Calculated properties

- CaAlO(BO3) (space group Ccc2), (110) slab, outermost layer Ca, subsurface O and B, from the bulk band edges: DFT-HSE06 VBM depth below vacuum 6.68 eV